Calculated properties

InCu3O2 [R-3m], neutral O vacancy, 24-atom cell, from the pure elements / PBE+rVV10L (remark: doubtful: it includes the strain energy of another functional's geometry) / formation energy: 2.0 eV